First-principles data

Calculations on Na5Ba2Te2 (space group #129) (wavelength: 800, thickness: 10) with DFT-r2SCAN yield a reflectance difference between polarizations at 800 nm of 12 points.
With DFT-r2SCAN, we obtain for AlTi7N8 (space group #225) a reflectance difference between polarizations at 800 nm of 0 points.
Calculations on Ti7Ge2N10 (space group P-3m1) with DFT-r2SCAN yield a reflectance difference between polarizations at 800 nm of 1 points.
Calculations on NiPtAl2Si2 (space group #115) with DFT-r2SCAN yield a reflectance difference between polarizations at 800 nm of 3 points.
Calculations on Na6CaLaTe2 (space group #129) with DFT-r2SCAN yield a reflectance difference between polarizations at 800 nm of 8 points.